tetragonal Tl2PbCl2F2 [I4/mmm] / r2SCAN shifted to the HSE06 gap + spin-orbit coupling / refractive index at 589 nm (E ⊥ c) 2.09 / refractive index nc at 589 nm 2.29
Fr3Cu2Br7 [I4/mmm] / r2SCAN+rVV10 / wavelength at the reflectance minimum 560 nm / reflectivity at the bottom of the spectral dip 1 %